CsSnS3 in P-1 | r2SCAN+rVV10 | formation energy -0.88 eV atom⁻¹
CrVO4-type InVO4 | DFT (r2SCAN) | formation energy -2.29 eV atom⁻¹
Ca3Zr2O7 in Cmcm | DFT (r2SCAN) | formation energy -3.48 eV atom⁻¹
AgAsO2 in P21 | DFT (r2SCAN) | formation energy -0.88 eV atom⁻¹
AgAlSnTe4 in I-4 | DFT (r2SCAN) | formation energy -0.33 eV atom⁻¹
Ba2CdRuO6 in Fm-3m | DFT (r2SCAN) | formation energy -1.99 eV atom⁻¹
La2MnGe4 in Amm2 | DFT (r2SCAN) | formation energy -0.68 eV atom⁻¹
HfPtAl in P-62c | DFT (r2SCAN) | formation energy -1.13 eV atom⁻¹
Na2CdCl4 in Pbam | r2SCAN+rVV10 | formation energy -1.84 eV atom⁻¹
Li3Sr3Ni4N4 in Immm | DFT (r2SCAN) | formation energy -0.57 eV atom⁻¹
γ-MgAgSb | DFT (r2SCAN) | formation energy -0.27 eV atom⁻¹
LiGeSbTe3 in P3m1 | r2SCAN+rVV10 | formation energy -0.34 eV atom⁻¹
ZnSeO4 in I-4 | DFT (r2SCAN) | formation energy -1.01 eV atom⁻¹; vs measured: ZnSeO4 (phase not stated): formation enthalpy -674 kJ/mol, or -1.16 eV/atom
BaCoTeO6 in P312 | r2SCAN+U | formation energy -1.70 eV atom⁻¹
RbMg4Sn3 in P4/mmm | DFT (r2SCAN) | formation energy -0.27 eV atom⁻¹
CaLaCuFeO6 in Pc | DFT (r2SCAN) | formation energy -2.27 eV atom⁻¹
KLiTe in P4/nmm | DFT (r2SCAN) | formation energy -1.27 eV atom⁻¹
calcite-type GaBO3 in R-3c | hybrid DFT (HSE06) | formation energy -2.23 eV atom⁻¹
BiSe2 in C2/m | r2SCAN+rVV10 | formation energy -0.35 eV atom⁻¹
Mo13O33 in P1 | r2SCAN+U | formation energy -1.92 eV atom⁻¹
Ti4MoC5 in I4/m | DFT (r2SCAN) | formation energy -0.82 eV atom⁻¹
K2Bi2O5 in Ima2 | r2SCAN+rVV10 | formation energy -1.40 eV atom⁻¹
Mg2ZnP2 in P3m1 | r2SCAN+rVV10 | formation energy -0.63 eV atom⁻¹
TlGe3SbTe5 in R3m | r2SCAN+rVV10 | formation energy -0.11 eV atom⁻¹
Ta2SbO6F in Imma | DFT (r2SCAN) | formation energy -2.60 eV atom⁻¹
chalcopyrite-type LiPN2 | DFT (r2SCAN) | formation energy -0.96 eV atom⁻¹
TiSn(BO3)2 in R-3 | DFT (r2SCAN) | formation energy -2.50 eV atom⁻¹
Na3Zn2O4 in Pnnm | DFT (r2SCAN) | formation energy -1.45 eV atom⁻¹
RbNaCdO2 in C2/m | DFT (r2SCAN) | formation energy -1.29 eV atom⁻¹
VMnP in Pnma | DFT (r2SCAN) | formation energy -0.75 eV atom⁻¹
zinc-blende ZnSe in F-43m | r2SCAN+rVV10 | formation energy -0.83 eV atom⁻¹; vs measured: formation enthalpy -163 kJ/mol (298 K)
Ca4N2ClF in R-3m | DFT (r2SCAN) | formation energy -2.04 eV atom⁻¹